DFT results

chalcopyrite CdGeP2 (I-42d, No. 122)
functional: r2SCAN+rVV10
lattice thermal conductivity κa at 300 K from r2SCAN BTE calculations: 14.25 W/(m·K)
b-axis κl at T = 300 K obtained by solving the BTE with the r²SCAN functional: 14.25 W/(m·K)
phonon thermal conductivity along the c axis at 300 K from r2SCAN Boltzmann transport calculations: 13.69 W/(m·K)
r2SCAN BTE mean free path Λ50 at 50% thermal conductivity accumulation at 300 K: 321.7 nm
isotopically pure average lattice thermal conductivity at 300 K (r2SCAN, BTE): 14.59 W/(m·K)
four-phonon scattering fraction for heat-carrying modes at 300 K from the Boltzmann transport equation with r2SCAN: 12.6 %
observed: thermal conductivity 11 W/(m K) (chalcopyrite, 300 K)

α-BeH2 (Ibam, No. 72)
functional: r2SCAN
lattice thermal conductivity κa at 300 K from r2SCAN BTE calculations: 11.11 W/(m·K)
b-axis κl at T = 300 K obtained by solving the BTE with the r²SCAN functional: 16.45 W/(m·K)
phonon thermal conductivity along the c axis at 300 K from r2SCAN Boltzmann transport calculations: 18.28 W/(m·K)
r2SCAN BTE mean free path Λ50 at 50% thermal conductivity accumulation at 300 K: 26.7 nm
isotopically pure average lattice thermal conductivity at 300 K (r2SCAN, BTE): 15.28 W/(m·K)
four-phonon scattering fraction for heat-carrying modes at 300 K from the Boltzmann transport equation with r2SCAN: 32.0 %

In2TeSe4 (I4/m, No. 87)
functional: r2SCAN+rVV10
lattice thermal conductivity κa at 300 K from r2SCAN BTE calculations: 2.94 W/(m·K)
b-axis κl at T = 300 K obtained by solving the BTE with the r²SCAN functional: 2.94 W/(m·K)
phonon thermal conductivity along the c axis at 300 K from r2SCAN Boltzmann transport calculations: 3.85 W/(m·K)
r2SCAN BTE mean free path Λ50 at 50% thermal conductivity accumulation at 300 K: 49.9 nm
isotopically pure average lattice thermal conductivity at 300 K (r2SCAN, BTE): 3.28 W/(m·K)
four-phonon scattering fraction for heat-carrying modes at 300 K from the Boltzmann transport equation with r2SCAN: 12.0 %

rhombohedral Al4C3
functional: r2SCAN+rVV10
lattice thermal conductivity κa at 300 K from r2SCAN BTE calculations: 29.50 W/(m·K)
b-axis κl at T = 300 K obtained by solving the BTE with the r²SCAN functional: 29.50 W/(m·K)
phonon thermal conductivity along the c axis at 300 K from r2SCAN Boltzmann transport calculations: 28.79 W/(m·K)
r2SCAN BTE mean free path Λ50 at 50% thermal conductivity accumulation at 300 K: 56.3 nm
isotopically pure average lattice thermal conductivity at 300 K (r2SCAN, BTE): 29.32 W/(m·K)
four-phonon scattering fraction for heat-carrying modes at 300 K from the Boltzmann transport equation with r2SCAN: 4.0 %